With rVV10, we obtain for trigonal GaSnSe3 in P-31m, trigonal (+1.5% biaxial strain in the (0001) plane) a lowest optical phonon at the zone centre (negative if imaginary) of 29.49 cm⁻¹.